Simulation summary

Within hybrid DFT (HSE06), Al on Hf's site next to Sc on Hf's site in monoclinic HfO2 (P21/c) (remark: the host may rearrange around Al_Hf–Sc_Hf(0)) is found to have a net spin moment (charge 0) of 0 μB.